According to r2SCAN with HSE06 band edges, the YSi/Si(111) metal-semiconductor junction, with segregated As (remark: this method failed its lab check) has an n-type barrier height of 0.40 eV and a p-type barrier height of 0.71 eV.
According to r2SCAN with HSE06 band edges, the RhGa/CdSe(000-1) metal-semiconductor junction (remark: this method failed its lab check) has an n-type barrier height of 0.35 eV and a p-type barrier height of 1.06 eV.
At the r2SCAN with hybrid band edges level, the a-Al0.6B0.4O1.09N0.27/4H-SiC interface (remark: a learned potential made the glass; this method failed a lab check: barrier for electrons) shows a conduction-edge offset (barrier for electrons) of 1.659 eV.
At the r2SCAN with HSE06 band edges level, ScB2 on InGaP2(001) (remark: this method failed its lab check) shows an n-type barrier height of 0.49 eV and a p-type barrier height of 1.25 eV.
At the r2SCAN with HSE06 band edges level, the Ni3Si/Si(001) metal-semiconductor junction, with segregated Zn (remark: this method failed its lab check) shows an n-type barrier height of 0.59 eV and a p-type barrier height of 0.52 eV.
According to r²SCAN, In substituting for Ga at the As-terminated ErAs(001)/GaAs(001) interface (1.56×10¹⁴ cm⁻²) (remark: the Fermi level reaches a band edge; an idealized interface; this method failed its lab check on Si and Ge) has an electron barrier height of 0.99 eV and a Schottky barrier height to p-type material, φBp of -0.03 eV.
According to r2SCAN+rVV10 with HSE06 band edges, P63/mmc Ho(10-10) on P-4m2 AlInP2(100) [zincblende (110)] (remark: this method failed a lab check: a barrier's change between two metals on one substrate; 4f levels left out) has an n-type barrier height of 1.01 eV and a p-type barrier height of 1.17 eV.
At the r2SCAN+rVV10 with HSE06 band edges level, the Bi(0001)–1L ZrS3 interface (remark: this method failed a lab check: a barrier's change between two contacts, against spectra) shows an n-type barrier height of 0.111 eV and a p-type barrier height of 1.913 eV.
At the r2SCAN with HSE06 band edges level, the Ni2Si/ZnS(110) metal-semiconductor junction (remark: this method failed a lab check: a barrier's change between two contacts on one III–V crystal; this method failed a lab check: a barrier's change between two nitrides or other such compounds on Si or Ge) shows an n-type barrier height of 1.27 eV and a p-type barrier height of 2.09 eV.
According to r2SCAN+rVV10 with HSE06 band edges, C2/m Ta2Te3(20-1) on 4H SiC(11-20) (remark: this method failed a lab check: a barrier's change between two metals on one substrate) has an n-type barrier height of 1.79 eV and a p-type barrier height of 1.35 eV.
According to r2SCAN with HSE06 band edges, the ScGa/Ge(110) metal-semiconductor junction (remark: this method failed its lab check) has an n-type barrier height of 0.37 eV and a p-type barrier height of 0.29 eV.
At the r2SCAN with HSE06 band edges level, the Hf2Ga/diamond(110) metal-semiconductor junction (remark: this method failed its lab check) shows an n-type barrier height of 4.21 eV and a p-type barrier height of 1.09 eV.
At the r2SCAN with HSE06 band edges level, the Zr2Rh/H-terminated diamond(001) metal-semiconductor junction (remark: this method failed its lab check) shows an n-type barrier height of 4.07 eV and a p-type barrier height of 1.23 eV.
According to r2SCAN with HSE06 band edges, the VSi2/InGaP2(110) metal-semiconductor junction (remark: this method failed a lab check: a barrier's change between two contacts on one III–V crystal; this method failed a lab check: a barrier's change between two nitrides or other such compounds on Si or Ge) has an n-type barrier height of 0.72 eV and a p-type barrier height of 1.01 eV.
At the r2SCAN with HSE06 band edges level, VCoSi on Si(001) (remark: this method failed its lab check) shows an n-type barrier height of 0.50 eV and a p-type barrier height of 0.62 eV.
At the r2SCAN with HSE06 band edges level, the W/α-Ga2O3(11-20) metal-semiconductor junction (remark: this method failed its lab check) shows an n-type barrier height of 0.41 eV and a p-type barrier height of 4.22 eV. As measured, W on Ga2O3 (β) has a Schottky barrier for electrons of 0.97 eV (single crystal, (-201) face, 298 K, W/Au contact, thermionic emission assumed).